DFT results

| compound | space group | theory | result |
|---|---|---|---|
| orthorhombic MnRaS₂ | #63 | r2SCAN+rVV10 | electron DOS mass mde 0.78 m0; Nc at room temperature 1.7e+19 per cm³; energy offset of the next same-spin conduction band 0.26 eV; effective mass (holes) 2.6 m0; valence band DOS mass 5.2 m0; VB effective density of states at room temperature 3e+20 per cm³ |
| C7H7ClN2S | P-1 | r2SCAN+rVV10 | electron DOS mass mde 8.9 m0; Nc at room temperature 6.6e+20 per cm³; energy of the next conduction band above the lowest one 0.06 eV; effective mass (holes) 9.9 m0; valence band DOS mass 13 m0; VB effective density of states at room temperature 1.2e+21 per cm³ |
| cubic AgS₈Sc₅ | #216 | r2SCAN meta-GGA | electron DOS mass mde 1.3 m0; Nc at room temperature 3.6e+19 per cm³; energy of the next conduction band above the lowest one 0.00 eV; effective mass (holes) 1.6 m0; valence band DOS mass 5.1 m0; VB effective density of states at room temperature 2.9e+20 per cm³ |
| monoclinic Cr₂Li₃S₆Ti | #12 | r2SCAN meta-GGA | electron DOS mass mde 1.6 m0; Nc at room temperature 5.2e+19 per cm³; energy offset of the next same-spin conduction band 0.09 eV; effective mass (holes) 2.1 m0; valence band DOS mass 3.5 m0; VB effective density of states at room temperature 1.7e+20 per cm³ |
| cubic BiPdTb | #216 | r2SCAN+rVV10 | electron DOS mass mde 2.3 m0; Nc at room temperature 9e+19 per cm³; energy of the next conduction band above the lowest one 1.07 eV; effective mass (holes) 0.20 m0; valence band DOS mass 0.59 m0; VB effective density of states at room temperature 1.1e+19 per cm³ |
| monoclinic BrCrO₄Tl | #12 | r2SCAN meta-GGA | electron DOS mass mde 2.7 m0; Nc at room temperature 1.1e+20 per cm³; energy of the next conduction band above the lowest one 0.70 eV; effective mass (holes) 2.9 m0; valence band DOS mass 5.2 m0; VB effective density of states at room temperature 3e+20 per cm³ |
| C11H13Cl2N3O8 | P21 | r2SCAN+rVV10 | electron DOS mass mde 10 m0; Nc at room temperature 8.3e+20 per cm³; energy of the next conduction band above the lowest one 0.00 eV; effective mass (holes) 5.3 m0; valence band DOS mass 7.7 m0; VB effective density of states at room temperature 5.3e+20 per cm³ |
| rhombohedral CaO₆SnTl₂ | #146 | r2SCAN meta-GGA | electron DOS mass mde 0.25 m0; Nc at room temperature 3.1e+18 per cm³; energy of the next conduction band above the lowest one 3.13 eV; effective mass (holes) 5.9 m0; valence band DOS mass 11 m0; VB effective density of states at room temperature 9.2e+20 per cm³ |